First-principles data

Sc10Sb3As3 in P-62m, neutral Sc-on-As antisite, 32-atom cell, from the pure elements by r²SCAN → formation energy 4.09 eV